{"formula": "first intermediate in the aqueous cleavage of the Si-O bond of Si(OH)3-OB(OH)3⁻ (a cluster model of borosilicate glass) by F⁻", "case": "3 further explicit waters, etchant at 1 mol/L, associative path; at this point: adduct", "xc": "ωB97M-V/SMD//B3LYP-D4", "remark": "continuum solvation is poor at so high a charge", "Wiberg index of the scissile Si–O bond to the leaving group": 0.73, "partial charge on the central Si from IAO population analysis [e]": 1.88, "intrinsic atomic orbital (IAO) charge of the departing oxygen [e]": -0.92, "Si-F Wiberg bond order (new bond)": 0.37}